With rev-vdW-DF2, we obtain for SiCl$_2$I$_2$ adsorbed on C54-TiSi$_2$(111) with Si termination (remark: this method missed its lab check on binding energies) a harmonic ΔG$_{ads}$ at 200 °C, 10 Pa of 0.72 eV, a harmonic ΔG$_{ads}$ at 300 °C, 10 Pa of 0.99 eV and a harmonic ΔG$_{ads}$ at 400 °C, 10 Pa of 1.24 eV.
Calculations on AlFI$_2$ on Al/Rh-terminated RhAl(110) with r2SCAN+rVV10//rev-vdW-DF2 (remark: the same calculation in rev-vdW-DF2 missed its lab check on binding energies; a bond is so stretched that an adsorbate may be little more than its pieces; some starts fell apart, so it may be short-lived) yield a harmonic ΔG$_{ads}$ at 200 °C, 10 Pa of -2.16 eV, a harmonic ΔG$_{ads}$ at 300 °C, 10 Pa of -1.90 eV and a harmonic ΔG$_{ads}$ at 400 °C, 10 Pa of -1.65 eV.
Calculations on BHCl$_2$ adsorbed on the Co (0001) facet with rev-vdW-DF2 (remark: this method missed its lab check on binding energies) yield a harmonic ΔG$_{ads}$ at 200 °C, 10 Pa of -0.41 eV, a harmonic ΔG$_{ads}$ at 300 °C, 10 Pa of -0.16 eV and a harmonic ΔG$_{ads}$ at 400 °C, 10 Pa of 0.10 eV.
Calculations on Al(CH$_3$)$_2$I adsorbed on the Cu (111) facet with RPBE//rev-vdW-DF2 (remark: the same calculation in rev-vdW-DF2 missed its lab check on binding energies) yield a harmonic ΔG$_{ads}$ at 200 °C, 10 Pa of 0.82 eV, a harmonic ΔG$_{ads}$ at 300 °C, 10 Pa of 1.08 eV and a harmonic ΔG$_{ads}$ at 400 °C, 10 Pa of 1.34 eV.
Calculations on AlBr3 adsorbed on W(110) with rev-vdW-DF2 (remark: this method missed its lab check on binding energies; a pose with a barely broken bond is lower; some starts fell apart, so it may be short-lived) yield a harmonic ΔG$_{ads}$ at 200 °C, 10 Pa of -1.49 eV, a harmonic ΔG$_{ads}$ at 300 °C, 10 Pa of -1.23 eV and a harmonic ΔG$_{ads}$ at 400 °C, 10 Pa of -0.98 eV.
Calculations on AlH3 adsorbed on Ni(111) with rev-vdW-DF2 (remark: this method missed its lab check on binding energies) yield a harmonic ΔG$_{ads}$ at 200 °C, 10 Pa of -1.31 eV, a harmonic ΔG$_{ads}$ at 300 °C, 10 Pa of -1.07 eV and a harmonic ΔG$_{ads}$ at 400 °C, 10 Pa of -0.83 eV.
Calculations on (CH$_3$)$_3$CNH$_2$ on the Mo/Si-terminated (110) surface of tetragonal MoSi$_2$ with rev-vdW-DF2 (remark: this method missed its lab check on binding energies) yield a harmonic ΔG$_{ads}$ at 200 °C, 10 Pa of -0.04 eV, a harmonic ΔG$_{ads}$ at 300 °C, 10 Pa of 0.22 eV and a harmonic ΔG$_{ads}$ at 400 °C, 10 Pa of 0.47 eV.
With rev-vdW-DF2, we obtain for SiF$_3$I(ads) on NiSi$_2$(111) with Si termination (remark: this method missed its lab check on binding energies) a harmonic ΔG$_{ads}$ at 200 °C, 10 Pa of 0.89 eV, a harmonic ΔG$_{ads}$ at 300 °C, 10 Pa of 1.13 eV and a harmonic ΔG$_{ads}$ at 400 °C, 10 Pa of 1.37 eV.
Calculations on cyclo[C(CH2CH3)CH2CH2CH2CH] adsorbed on Rh(111) with rev-vdW-DF2 (remark: this method missed its lab check on binding energies) yield a harmonic ΔG$_{ads}$ at 200 °C, 10 Pa of -0.12 eV, a harmonic ΔG$_{ads}$ at 300 °C, 10 Pa of 0.16 eV and a harmonic ΔG$_{ads}$ at 400 °C, 10 Pa of 0.44 eV.
With optB88-vdW//rev-vdW-DF2, we obtain for AlH2(N(CH3)2) adsorbed on Mo(110) (remark: the same calculation in rev-vdW-DF2 missed its lab check on binding energies) a harmonic ΔG$_{ads}$ at 200 °C, 10 Pa of -1.70 eV, a harmonic ΔG$_{ads}$ at 300 °C, 10 Pa of -1.42 eV and a harmonic ΔG$_{ads}$ at 400 °C, 10 Pa of -1.14 eV.
With rev-vdW-DF2, we obtain for SiF3N(CH3)2 adsorbed on Si-terminated MnP-type RhSi(011) (axes b < a < c) (remark: this method missed its lab check on binding energies) a harmonic ΔG$_{ads}$ at 200 °C, 10 Pa of 0.53 eV, a harmonic ΔG$_{ads}$ at 300 °C, 10 Pa of 0.81 eV and a harmonic ΔG$_{ads}$ at 400 °C, 10 Pa of 1.09 eV.
With rev-vdW-DF2, we obtain for O$_2$ on Co/Si-terminated CoSi(100) (remark: this method missed its lab check on binding energies; some starts fell apart, so it may be short-lived) a harmonic ΔG$_{ads}$ at 200 °C, 10 Pa of -1.11 eV, a harmonic ΔG$_{ads}$ at 300 °C, 10 Pa of -0.86 eV and a harmonic ΔG$_{ads}$ at 400 °C, 10 Pa of -0.61 eV.
Calculations on CH$_3$NCH$_2$ on the silicon-terminated IrSi(011) surface, Miller index referred to axes b < a < c with r2SCAN+rVV10//rev-vdW-DF2 (remark: the same calculation in rev-vdW-DF2 missed its lab check on binding energies) yield a harmonic ΔG$_{ads}$ at 200 °C, 10 Pa of -0.67 eV, a harmonic ΔG$_{ads}$ at 300 °C, 10 Pa of -0.41 eV and a harmonic ΔG$_{ads}$ at 400 °C, 10 Pa of -0.14 eV.
Calculations on AlF$_3$ on Al/Ir-terminated IrAl(110) with rev-vdW-DF2 (remark: this method missed its lab check on binding energies) yield a harmonic ΔG$_{ads}$ at 200 °C, 10 Pa of -0.90 eV, a harmonic ΔG$_{ads}$ at 300 °C, 10 Pa of -0.64 eV and a harmonic ΔG$_{ads}$ at 400 °C, 10 Pa of -0.38 eV.
Calculations on cyclic surface species [CH(SiI$_3$)CHCHCHCH] on the Si termination of Mo$_3$Si(110) with optB88-vdW//rev-vdW-DF2 (remark: the same calculation in rev-vdW-DF2 missed its lab check on binding energies) yield a harmonic ΔG$_{ads}$ at 200 °C, 10 Pa of -0.91 eV, a harmonic ΔG$_{ads}$ at 300 °C, 10 Pa of -0.61 eV and a harmonic ΔG$_{ads}$ at 400 °C, 10 Pa of -0.32 eV.
With r2SCAN+rVV10//rev-vdW-DF2, we obtain for cyclic surface species [CH$_2$CH$_2$CH$_2$CH$_2$CH$_2$CH$_2$] on the Si termination of Mo$_5$Si$_3$(110) (remark: the same calculation in rev-vdW-DF2 missed its lab check on binding energies) a harmonic ΔG$_{ads}$ at 200 °C, 10 Pa of 0.58 eV, a harmonic ΔG$_{ads}$ at 300 °C, 10 Pa of 0.80 eV and a harmonic ΔG$_{ads}$ at 400 °C, 10 Pa of 1.02 eV.
Calculations on cyclo[C(CH2)CHCHCHCH] adsorbed on Al/Sc-terminated Al3Sc(111) with rev-vdW-DF2 (remark: this method missed its lab check on binding energies) yield a harmonic ΔG$_{ads}$ at 200 °C, 10 Pa of -1.11 eV, a harmonic ΔG$_{ads}$ at 300 °C, 10 Pa of -0.83 eV and a harmonic ΔG$_{ads}$ at 400 °C, 10 Pa of -0.56 eV.
Calculations on HCHO(ads) on the mixed Ni–Si termination of NiSi(010) (unit cell edges b < a < c) with RPBE//rev-vdW-DF2 (remark: the same calculation in rev-vdW-DF2 missed its lab check on binding energies) yield a harmonic ΔG$_{ads}$ at 200 °C, 10 Pa of -0.38 eV, a harmonic ΔG$_{ads}$ at 300 °C, 10 Pa of -0.12 eV and a harmonic ΔG$_{ads}$ at 400 °C, 10 Pa of 0.14 eV.
With rev-vdW-DF2, we obtain for CH$_3$ on Al/Ni-terminated NiAl(110) (remark: this method missed its lab check on binding energies) a harmonic ΔG$_{ads}$ at 200 °C, 10 Pa of -0.46 eV, a harmonic ΔG$_{ads}$ at 300 °C, 10 Pa of -0.21 eV and a harmonic ΔG$_{ads}$ at 400 °C, 10 Pa of 0.03 eV.
Calculations on CH$_3$OH adsorbed on the Pt (111) facet with r2SCAN+rVV10//rev-vdW-DF2 (remark: the same calculation in rev-vdW-DF2 missed its lab check on binding energies) yield a harmonic ΔG$_{ads}$ at 200 °C, 10 Pa of 0.43 eV, a harmonic ΔG$_{ads}$ at 300 °C, 10 Pa of 0.65 eV and a harmonic ΔG$_{ads}$ at 400 °C, 10 Pa of 0.88 eV.
Calculations on HCl on Co/Si-terminated CoSi$_2$(110) with rev-vdW-DF2 (remark: this method missed its lab check on binding energies) yield a harmonic ΔG$_{ads}$ at 200 °C, 10 Pa of 0.71 eV, a harmonic ΔG$_{ads}$ at 300 °C, 10 Pa of 0.90 eV and a harmonic ΔG$_{ads}$ at 400 °C, 10 Pa of 1.09 eV.
With rev-vdW-DF2, we obtain for IrI3/Ir(111) (remark: this method missed its lab check on binding energies) a harmonic ΔG$_{ads}$ at 200 °C, 10 Pa of -4.65 eV, a harmonic ΔG$_{ads}$ at 300 °C, 10 Pa of -4.35 eV and a harmonic ΔG$_{ads}$ at 400 °C, 10 Pa of -4.04 eV.
With RPBE//rev-vdW-DF2, we obtain for SiBr2I2 adsorbed on Si-terminated HfSi(210) (axes b < c < a) (remark: the same calculation in rev-vdW-DF2 missed its lab check on binding energies; an adsorbate has partly split; some starts fell apart, so it may be short-lived) a harmonic ΔG$_{ads}$ at 200 °C, 10 Pa of 0.02 eV, a harmonic ΔG$_{ads}$ at 300 °C, 10 Pa of 0.28 eV and a harmonic ΔG$_{ads}$ at 400 °C, 10 Pa of 0.54 eV.
With RPBE//rev-vdW-DF2, we obtain for Cu(hfac)(cod) adsorbed on Al-terminated θ-CuAl2(001) (cod: 1,5-cyclooctadiene, hfac: hexafluoroacetylacetonate) (remark: the same calculation in rev-vdW-DF2 missed its lab check on binding energies; a bond is so stretched that an adsorbate may be little more than its pieces; some starts fell apart, so it may be short-lived) a harmonic ΔG$_{ads}$ at 200 °C, 10 Pa of 0.72 eV, a harmonic ΔG$_{ads}$ at 300 °C, 10 Pa of 1.03 eV and a harmonic ΔG$_{ads}$ at 400 °C, 10 Pa of 1.34 eV.
Calculations on CH$_3$CHNCH$_3$(ads) on RuAl(100) with Al termination with rev-vdW-DF2 (remark: this method missed its lab check on binding energies) yield a harmonic ΔG$_{ads}$ at 200 °C, 10 Pa of -0.06 eV, a harmonic ΔG$_{ads}$ at 300 °C, 10 Pa of 0.22 eV and a harmonic ΔG$_{ads}$ at 400 °C, 10 Pa of 0.50 eV.
Calculations on CH$_3$NCH$_2$(ads) on Al$_3$Ta(110) with Al termination with rev-vdW-DF2 (remark: this method missed its lab check on binding energies) yield a harmonic ΔG$_{ads}$ at 200 °C, 10 Pa of -0.21 eV, a harmonic ΔG$_{ads}$ at 300 °C, 10 Pa of 0.06 eV and a harmonic ΔG$_{ads}$ at 400 °C, 10 Pa of 0.34 eV.
Calculations on SiFI3 on Ni-terminated δ-Ni2Si(100), axes b < a < c with r2SCAN+rVV10//rev-vdW-DF2 (remark: the same calculation in rev-vdW-DF2 missed its lab check on binding energies) yield a harmonic ΔG$_{ads}$ at 200 °C, 10 Pa of -0.59 eV, a harmonic ΔG$_{ads}$ at 300 °C, 10 Pa of -0.32 eV and a harmonic ΔG$_{ads}$ at 400 °C, 10 Pa of -0.05 eV.
Calculations on MeCpH adsorbed on Sc/Si-terminated ScSi(010) (axes c < a < b) (MeCpH: 1-methylcyclopentadiene) with rev-vdW-DF2 (remark: this method missed its lab check on binding energies) yield a harmonic ΔG$_{ads}$ at 200 °C, 10 Pa of -0.16 eV, a harmonic ΔG$_{ads}$ at 300 °C, 10 Pa of 0.12 eV and a harmonic ΔG$_{ads}$ at 400 °C, 10 Pa of 0.40 eV.
With optB88-vdW//rev-vdW-DF2, we obtain for RuF5 on the Ru/Si-terminated CsCl-type RuSi(110) surface (remark: the same calculation in rev-vdW-DF2 missed its lab check on binding energies; some starts fell apart, so it may be short-lived) a harmonic ΔG$_{ads}$ at 200 °C, 10 Pa of -3.46 eV, a harmonic ΔG$_{ads}$ at 300 °C, 10 Pa of -3.21 eV and a harmonic ΔG$_{ads}$ at 400 °C, 10 Pa of -2.97 eV.
Calculations on Al(C2H5)2Cp adsorbed on Al-terminated γ-TiAl(110) with optB88-vdW//rev-vdW-DF2 (remark: the same calculation in rev-vdW-DF2 missed its lab check on binding energies; some starts fell apart, so it may be short-lived) yield a harmonic ΔG$_{ads}$ at 200 °C, 10 Pa of 0.31 eV, a harmonic ΔG$_{ads}$ at 300 °C, 10 Pa of 0.61 eV and a harmonic ΔG$_{ads}$ at 400 °C, 10 Pa of 0.92 eV.
With rev-vdW-DF2, we obtain for Al(N(CH3)2)F2 adsorbed on Al-terminated Al3Ti(110) (remark: this method missed its lab check on binding energies) a harmonic ΔG$_{ads}$ at 200 °C, 10 Pa of -1.08 eV, a harmonic ΔG$_{ads}$ at 300 °C, 10 Pa of -0.79 eV and a harmonic ΔG$_{ads}$ at 400 °C, 10 Pa of -0.51 eV.
Calculations on HCN adsorbed on Ru(10-15) with RPBE//rev-vdW-DF2 (remark: the same calculation in rev-vdW-DF2 missed its lab check on binding energies) yield a harmonic ΔG$_{ads}$ at 200 °C, 10 Pa of -0.51 eV, a harmonic ΔG$_{ads}$ at 300 °C, 10 Pa of -0.25 eV and a harmonic ΔG$_{ads}$ at 400 °C, 10 Pa of 0.01 eV.